Calculated properties

HISS predicts that the (001) facet of orthorhombic EuIrSn$_{2}$ (Cmcm, #63) (7.5 Å thick layer) (remark: doubtful: it includes the strain energy of another functional's geometry) has a surface energy σ of 1.1 J/m2.
SevenNet-0 (machine-learned potential) gives the (100) facet of tetragonal Al$_{4}$Ni$_{3}$Ti (I4/mmm, #139) (3.9 Å thick layer) a surface energy σ of 1.5 J/m2.